{"compound": "monoclinic ordered Zr0.5Ti0.5Se2", "space_group": "P2/m, no. 10", "method": "r2SCAN+rVV10", "Zr-site Vzz [×10²¹ V/m²]": -2.93, "EFG asymmetry parameter η at the Zr site": 0.04, "Zr quadrupolar coupling magnitude [MHz]": 12.5, "highest ν_NQR(Zr) [MHz]": 3.75, "Ti-site Vzz [×10²¹ V/m²]": -1.71, "EFG asymmetry parameter η at the Ti site": 0.05}
{"compound": "Ba2MgCuZn2", "space_group": "Ibam", "method": "DFT-r2SCAN", "Ba-site Vzz [×10²¹ V/m²]": -4.32, "EFG asymmetry parameter η at the Ba site": 0.01, "Ba quadrupolar coupling magnitude [MHz]": 24.6, "highest ν_NQR(Ba) [MHz]": 12.3, "Mg-site Vzz [×10²¹ V/m²]": 1.51, "EFG asymmetry parameter η at the Mg site": 0.32}
{"compound": "monoclinic sodium cuprate(III)", "space_group": "C2/m, no. 12", "method": "DFT-r2SCAN", "Na-site Vzz [×10²¹ V/m²]": 1.58, "EFG asymmetry parameter η at the Na site": 0.17, "Na quadrupolar coupling magnitude [MHz]": 3.96, "highest ν_NQR(Na) [MHz]": 1.99, "Cu-site Vzz [×10²¹ V/m²]": -13.8, "EFG asymmetry parameter η at the Cu site": 0.21}
{"compound": "Ba3BiO", "space_group": "Pm-3m", "method": "r2SCAN+rVV10", "Ba-site Vzz [×10²¹ V/m²]": -16.6, "EFG asymmetry parameter η at the Ba site": 0.00, "Ba quadrupolar coupling magnitude [MHz]": 95.0, "highest ν_NQR(Ba) [MHz]": 47.5, "Bi-site Vzz [×10²¹ V/m²]": 0.00, "O-site Vzz [×10²¹ V/m²]": 0.00}
{"compound": "hcp palladium", "method": "DFT-r2SCAN", "Pd-site Vzz [×10²¹ V/m²]": -1.83, "EFG asymmetry parameter η at the Pd site": 0.00, "Pd quadrupolar coupling magnitude [MHz]": 29.2, "highest ν_NQR(Pd) [MHz]": 8.76}
{"compound": "rhombohedral Be2(BO3)F", "space_group": "R-3c, no. 167", "method": "DFT-r2SCAN", "Be-site Vzz [×10²¹ V/m²]": 0.159, "EFG asymmetry parameter η at the Be site": 0.00, "Be quadrupolar coupling magnitude [MHz]": 0.204, "highest ν_NQR(Be) [MHz]": 0.102, "B-site Vzz [×10²¹ V/m²]": 2.61, "EFG asymmetry parameter η at the B site": 0.00}
{"compound": "orthorhombic TiRhPdAu", "space_group": "Pmmm, no. 47", "method": "DFT-r2SCAN", "Pd-site Vzz [×10²¹ V/m²]": -6.38, "EFG asymmetry parameter η at the Pd site": 0.63, "Pd quadrupolar coupling magnitude [MHz]": 102, "highest ν_NQR(Pd) [MHz]": 28.7}
{"compound": "Ra(NH3)2(BH4)2", "space_group": "Pnc2", "method": "r2SCAN+rVV10", "N-site Vzz [×10²¹ V/m²]": -7.22, "EFG asymmetry parameter η at the N site": 0.07, "N quadrupolar coupling magnitude [MHz]": 3.57, "highest ν_NQR(N) [MHz]": 2.73}
{"compound": "orthorhombic SrAgAsO4", "space_group": "Imma, no. 74", "method": "DFT-r2SCAN", "Ag-site Vzz [×10²¹ V/m²]": -18.9, "EFG asymmetry parameter η at the Ag site": 0.64, "Sr-site Vzz [×10²¹ V/m²]": -8.60, "EFG asymmetry parameter η at the Sr site": 0.37, "Sr quadrupolar coupling magnitude [MHz]": 63.4, "highest ν_NQR(Sr) [MHz]": 10.4}
{"compound": "tetragonal Ti2Pt9Sn", "space_group": "P4/mmm, no. 123", "method": "DFT-r2SCAN", "Ti-site Vzz [×10²¹ V/m²]": -0.08, "EFG asymmetry parameter η at the Ti site": 0.00, "Ti quadrupolar coupling magnitude [MHz]": 0.472, "highest ν_NQR(Ti) [MHz]": 0.101, "Sn-site Vzz [×10²¹ V/m²]": 4.48, "EFG asymmetry parameter η at the Sn site": 0.00}
{"compound": "hexagonal TaVSi", "space_group": "P-62m, no. 189", "method": "DFT-r2SCAN", "Ta-site Vzz [×10²¹ V/m²]": 11.2, "EFG asymmetry parameter η at the Ta site": 0.39, "Ta quadrupolar coupling magnitude [MHz]": 861, "highest ν_NQR(Ta) [MHz]": 182, "V-site Vzz [×10²¹ V/m²]": 2.51, "EFG asymmetry parameter η at the V site": 0.53}
{"compound": "SrAgAu2In", "space_group": "I-4m2", "method": "DFT-r2SCAN", "Sr-site Vzz [×10²¹ V/m²]": 4.35, "EFG asymmetry parameter η at the Sr site": 0.00, "Sr quadrupolar coupling magnitude [MHz]": 32.1, "highest ν_NQR(Sr) [MHz]": 5.35, "Ag-site Vzz [×10²¹ V/m²]": 0.72, "EFG asymmetry parameter η at the Ag site": 0.00}
{"compound": "orthorhombic Ba2Ir3", "space_group": "Cmce, no. 64", "method": "DFT-r2SCAN", "Ba-site Vzz [×10²¹ V/m²]": -13.7, "EFG asymmetry parameter η at the Ba site": 0.35, "Ba quadrupolar coupling magnitude [MHz]": 78.2, "highest ν_NQR(Ba) [MHz]": 39.9}
{"compound": "hexagonal LiCo6P4", "space_group": "P-6m2, no. 187", "method": "DFT-r2SCAN", "Li-site Vzz [×10²¹ V/m²]": -0.03}
{"compound": "orthorhombic Ho3Pd2Ga9", "space_group": "Immm, no. 71", "method": "DFT-r2SCAN", "Pd-site Vzz [×10²¹ V/m²]": 1.51, "EFG asymmetry parameter η at the Pd site": 0.56, "Pd quadrupolar coupling magnitude [MHz]": 24.2, "highest ν_NQR(Pd) [MHz]": 6.87}
{"compound": "triclinic SrAg2ThBr8", "space_group": "P-1, no. 2", "method": "r2SCAN+rVV10", "Th-site Vzz [×10²¹ V/m²]": 15.6, "EFG asymmetry parameter η at the Th site": 0.83, "Th quadrupolar coupling magnitude [MHz]": 1176, "highest ν_NQR(Th) [MHz]": 320}
{"compound": "monoclinic Tl2PaBr4Cl2", "space_group": "C2/m, no. 12", "method": "r2SCAN+rVV10", "Cl-site Vzz [×10²¹ V/m²]": 0.92, "EFG asymmetry parameter η at the Cl site": 0.49, "Cl quadrupolar coupling magnitude [MHz]": 1.81, "highest ν_NQR(Cl) [MHz]": 0.942}
{"compound": "tetragonal Sc4Mg3Ag", "space_group": "P4/mmm, no. 123", "method": "DFT-r2SCAN", "Ag-site Vzz [×10²¹ V/m²]": -3.28, "EFG asymmetry parameter η at the Ag site": 0.00}
{"compound": "tetragonal Sn5AsSe4", "space_group": "I4/m, no. 87", "method": "r2SCAN+rVV10", "As-site Vzz [×10²¹ V/m²]": 4.27, "EFG asymmetry parameter η at the As site": 0.00, "As quadrupolar coupling magnitude [MHz]": 32.1, "highest ν_NQR(As) [MHz]": 16.1, "Se-site Vzz [×10²¹ V/m²]": -1.28, "EFG asymmetry parameter η at the Se site": 0.83}
{"compound": "monoclinic CsCeCl5", "space_group": "C2/c, no. 15", "method": "r2SCAN+rVV10", "Cs-site Vzz [×10²¹ V/m²]": -2.19, "EFG asymmetry parameter η at the Cs site": 0.18, "Cs quadrupolar coupling magnitude [MHz]": 0.181, "highest ν_NQR(Cs) [MHz]": 0.039, "Ce-site Vzz [×10²¹ V/m²]": 19.0, "EFG asymmetry parameter η at the Ce site": 0.45}
{"compound": "tetragonal Co4PdIn5", "space_group": "P4/mmm, no. 123", "method": "DFT-r2SCAN", "Pd-site Vzz [×10²¹ V/m²]": -1.15, "EFG asymmetry parameter η at the Pd site": 0.77, "Pd quadrupolar coupling magnitude [MHz]": 18.4, "highest ν_NQR(Pd) [MHz]": 5.05}
{"compound": "tetragonal GdNpRu2", "space_group": "P4/mmm, no. 123", "method": "DFT-r2SCAN", "Gd-site Vzz [×10²¹ V/m²]": -3.80, "EFG asymmetry parameter η at the Gd site": 0.00, "Gd quadrupolar coupling magnitude [MHz]": 117, "highest ν_NQR(Gd) [MHz]": 58.3, "Ru-site Vzz [×10²¹ V/m²]": 0.54, "EFG asymmetry parameter η at the Ru site": 0.00}
{"compound": "orthorhombic Ni5AlAs2", "space_group": "Immm, no. 71", "method": "DFT-r2SCAN", "Al-site Vzz [×10²¹ V/m²]": 2.62, "EFG asymmetry parameter η at the Al site": 0.15, "Al quadrupolar coupling magnitude [MHz]": 9.30, "highest ν_NQR(Al) [MHz]": 2.78, "As-site Vzz [×10²¹ V/m²]": -12.0, "EFG asymmetry parameter η at the As site": 0.27}
{"compound": "Y3Zn3Si2", "space_group": "Cmcm", "method": "DFT-r2SCAN", "Si-site Vzz [×10²¹ V/m²]": 1.68, "EFG asymmetry parameter η at the Si site": 0.08}
{"compound": "orthorhombic YBi2TaO8", "space_group": "Cmmm, no. 65", "method": "DFT-r2SCAN", "Y-site Vzz [×10²¹ V/m²]": 12.3, "EFG asymmetry parameter η at the Y site": 0.19, "Bi-site Vzz [×10²¹ V/m²]": -13.5, "EFG asymmetry parameter η at the Bi site": 0.40, "Bi quadrupolar coupling magnitude [MHz]": 138, "highest ν_NQR(Bi) [MHz]": 22.7}
{"compound": "BaIr3Sn2", "space_group": "P6/mmm", "method": "DFT-r2SCAN", "Ba-site Vzz [×10²¹ V/m²]": 4.93, "EFG asymmetry parameter η at the Ba site": 0.00, "Ba quadrupolar coupling magnitude [MHz]": 28.1, "highest ν_NQR(Ba) [MHz]": 14.1, "Sn-site Vzz [×10²¹ V/m²]": -14.8, "EFG asymmetry parameter η at the Sn site": 0.00}
{"compound": "tetragonal VPd14Sn", "space_group": "P4/mmm, no. 123", "method": "DFT-r2SCAN", "V-site Vzz [×10²¹ V/m²]": -1.20, "EFG asymmetry parameter η at the V site": 0.00, "V quadrupolar coupling magnitude [MHz]": 1.51, "highest ν_NQR(V) [MHz]": 0.324, "Sn-site Vzz [×10²¹ V/m²]": -2.03, "EFG asymmetry parameter η at the Sn site": 0.00}
{"compound": "monoclinic ZnSnGe2O6", "space_group": "C2/c, no. 15", "method": "DFT-r2SCAN", "Zn-site Vzz [×10²¹ V/m²]": 10.6, "EFG asymmetry parameter η at the Zn site": 0.64, "Zn quadrupolar coupling magnitude [MHz]": 31.4, "highest ν_NQR(Zn) [MHz]": 8.81, "Sn-site Vzz [×10²¹ V/m²]": -22.3, "EFG asymmetry parameter η at the Sn site": 0.45}
{"compound": "rhombohedral Pb2TmSbO6", "space_group": "R-3, no. 148", "method": "DFT-r2SCAN", "O-site Vzz [×10²¹ V/m²]": 6.05, "EFG asymmetry parameter η at the O site": 0.19, "O quadrupolar coupling magnitude [MHz]": 3.74, "highest ν_NQR(O) [MHz]": 1.12}
{"compound": "tetragonal Rb2VCl4", "space_group": "I4/mmm, no. 139", "method": "r2SCAN+U+rVV10", "Rb-site Vzz [×10²¹ V/m²]": -0.78, "EFG asymmetry parameter η at the Rb site": 0.00, "Rb quadrupolar coupling magnitude [MHz]": 2.52, "highest ν_NQR(Rb) [MHz]": 1.26, "V-site Vzz [×10²¹ V/m²]": -1.25, "EFG asymmetry parameter η at the V site": 0.00}
{"compound": "La3NiPd2Sn3", "space_group": "P-62m", "method": "DFT-r2SCAN", "Sn-site Vzz [×10²¹ V/m²]": 9.12, "EFG asymmetry parameter η at the Sn site": 0.04}
{"compound": "orthorhombic CaRhPd", "space_group": "Imma, no. 74", "method": "DFT-r2SCAN", "Pd-site Vzz [×10²¹ V/m²]": -8.26, "EFG asymmetry parameter η at the Pd site": 0.34, "Pd quadrupolar coupling magnitude [MHz]": 132, "highest ν_NQR(Pd) [MHz]": 38.7}